Simulation summary

With Boltzmann equation in the hybrid HSE06, with Te's mass set to 74.9, we obtain for CuGa₃As₂Te₂ [P4̄m2] (temperature: 300, mass of: Te, mass: 74.9) a share of the lattice thermal conductivity that is tunnelling between modes at 300 K by the Boltzmann equation in HSE06, with one element's mass changed of 0.81 %, a share of the heat-carrying phonons' scattering that is by four-phonon collisions at 300 K by the Boltzmann equation in HSE06, with one element's mass changed of 10.8 %, a free path beyond which half of the heat is carried at 300 K by the Boltzmann equation in HSE06, with one element's mass changed of 143.5 nm, a lattice thermal conductivity along a at 300 K by the Boltzmann equation in HSE06, with one element's mass changed of 14.17 W/(m K), a lattice thermal conductivity along b at 300 K by the Boltzmann equation in HSE06, with one element's mass changed of 14.17 W/(m K) and a lattice thermal conductivity along c at 300 K by the Boltzmann equation in HSE06, with one element's mass changed of 9.13 W/(m K).
With Boltzmann equation in the hybrid HSE06, with La's mass set to 45, we obtain for pyrochlore La₂Sn₂O₇ (temperature: 300, grain: 20, mass of: La, mass: 45.0) a share of the lattice thermal conductivity that is tunnelling between modes at 300 K by the Boltzmann equation in HSE06, with one element's mass changed of 7.37 %, a share of the heat-carrying phonons' scattering that is by four-phonon collisions at 300 K by the Boltzmann equation in HSE06, with one element's mass changed of 4.3 %, a free path beyond which half of the heat is carried at 300 K by the Boltzmann equation in HSE06, with one element's mass changed of 54.7 nm, a lattice thermal conductivity along a at 300 K by the Boltzmann equation in HSE06, with one element's mass changed of 7.26 W/(m K), a lattice thermal conductivity along b at 300 K by the Boltzmann equation in HSE06, with one element's mass changed of 7.26 W/(m K) and a lattice thermal conductivity along c at 300 K by the Boltzmann equation in HSE06, with one element's mass changed of 7.26 W/(m K).
With Boltzmann equation in the hybrid HSE06, with Al's mass set to 69.7, we obtain for Al2SnTe [I-42d] (temperature: 300, mass of: Al, mass: 69.7) a share of the lattice thermal conductivity that is tunnelling between modes at 300 K by the Boltzmann equation in HSE06, with one element's mass changed of 1.00 %, a share of the heat-carrying phonons' scattering that is by four-phonon collisions at 300 K by the Boltzmann equation in HSE06, with one element's mass changed of 12.0 %, a free path beyond which half of the heat is carried at 300 K by the Boltzmann equation in HSE06, with one element's mass changed of 207.9 nm, a lattice thermal conductivity along a at 300 K by the Boltzmann equation in HSE06, with one element's mass changed of 12.33 W/(m K), a lattice thermal conductivity along b at 300 K by the Boltzmann equation in HSE06, with one element's mass changed of 12.33 W/(m K) and a lattice thermal conductivity along c at 300 K by the Boltzmann equation in HSE06, with one element's mass changed of 11.05 W/(m K).
With Boltzmann equation in the hybrid HSE06, with O's mass set to 1, we obtain for B3 MgO (temperature: 300, mass of: O, mass: 1.0) a share of the lattice thermal conductivity that is tunnelling between modes at 300 K by the Boltzmann equation in HSE06, with one element's mass changed of 1.00 %, a share of the heat-carrying phonons' scattering that is by four-phonon collisions at 300 K by the Boltzmann equation in HSE06, with one element's mass changed of 1.0 %, a free path beyond which half of the heat is carried at 300 K by the Boltzmann equation in HSE06, with one element's mass changed of 96.1 nm, a lattice thermal conductivity along a at 300 K by the Boltzmann equation in HSE06, with one element's mass changed of 166.31 W/(m K), a lattice thermal conductivity along b at 300 K by the Boltzmann equation in HSE06, with one element's mass changed of 166.31 W/(m K) and a lattice thermal conductivity along c at 300 K by the Boltzmann equation in HSE06, with one element's mass changed of 166.31 W/(m K).
Calculations on RbLiSe [P4/nmm] (temperature: 300, mass of: Li, mass: 28.0) with Boltzmann equation in the hybrid HSE06, with Li's mass set to 28 yield a share of the lattice thermal conductivity that is tunnelling between modes at 300 K by the Boltzmann equation in HSE06, with one element's mass changed of 6.92 %, a share of the heat-carrying phonons' scattering that is by four-phonon collisions at 300 K by the Boltzmann equation in HSE06, with one element's mass changed of 11.6 %, a free path beyond which half of the heat is carried at 300 K by the Boltzmann equation in HSE06, with one element's mass changed of 8.1 nm, a lattice thermal conductivity along a at 300 K by the Boltzmann equation in HSE06, with one element's mass changed of 1.62 W/(m K), a lattice thermal conductivity along b at 300 K by the Boltzmann equation in HSE06, with one element's mass changed of 1.62 W/(m K) and a lattice thermal conductivity along c at 300 K by the Boltzmann equation in HSE06, with one element's mass changed of 0.88 W/(m K).
With Boltzmann equation in the hybrid HSE06, with O's mass set to 45, we obtain for wurtzite CdO (temperature: 300, mass of: O, mass: 45.0) a share of the lattice thermal conductivity that is tunnelling between modes at 300 K by the Boltzmann equation in HSE06, with one element's mass changed of 0.47 %, a share of the heat-carrying phonons' scattering that is by four-phonon collisions at 300 K by the Boltzmann equation in HSE06, with one element's mass changed of 14.2 %, a free path beyond which half of the heat is carried at 300 K by the Boltzmann equation in HSE06, with one element's mass changed of 44.7 nm, a lattice thermal conductivity along a at 300 K by the Boltzmann equation in HSE06, with one element's mass changed of 14.21 W/(m K), a lattice thermal conductivity along b at 300 K by the Boltzmann equation in HSE06, with one element's mass changed of 14.21 W/(m K) and a lattice thermal conductivity along c at 300 K by the Boltzmann equation in HSE06, with one element's mass changed of 16.52 W/(m K).
With Boltzmann equation in the hybrid HSE06, with P's mass set to 74.9, we obtain for GaAlAsP [R3m] (temperature: 300, grain: 20, mass of: P, mass: 74.9) a share of the lattice thermal conductivity that is tunnelling between modes at 300 K by the Boltzmann equation in HSE06, with one element's mass changed of 0.14 %, a share of the heat-carrying phonons' scattering that is by four-phonon collisions at 300 K by the Boltzmann equation in HSE06, with one element's mass changed of 10.0 %, a free path beyond which half of the heat is carried at 300 K by the Boltzmann equation in HSE06, with one element's mass changed of 184.9 nm, a lattice thermal conductivity along a at 300 K by the Boltzmann equation in HSE06, with one element's mass changed of 49.13 W/(m K), a lattice thermal conductivity along b at 300 K by the Boltzmann equation in HSE06, with one element's mass changed of 49.13 W/(m K) and a lattice thermal conductivity along c at 300 K by the Boltzmann equation in HSE06, with one element's mass changed of 43.40 W/(m K).
With Boltzmann equation in the hybrid HSE06, with W's mass set to 28.1, we obtain for Mg₃WN₄ [Pmn2₁] (temperature: 300, mass of: W, mass: 28.1) a share of the lattice thermal conductivity that is tunnelling between modes at 300 K by the Boltzmann equation in HSE06, with one element's mass changed of 0.76 %, a share of the heat-carrying phonons' scattering that is by four-phonon collisions at 300 K by the Boltzmann equation in HSE06, with one element's mass changed of 2.9 %, a free path beyond which half of the heat is carried at 300 K by the Boltzmann equation in HSE06, with one element's mass changed of 130.3 nm, a lattice thermal conductivity along a at 300 K by the Boltzmann equation in HSE06, with one element's mass changed of 43.33 W/(m K), a lattice thermal conductivity along b at 300 K by the Boltzmann equation in HSE06, with one element's mass changed of 38.37 W/(m K) and a lattice thermal conductivity along c at 300 K by the Boltzmann equation in HSE06, with one element's mass changed of 45.55 W/(m K).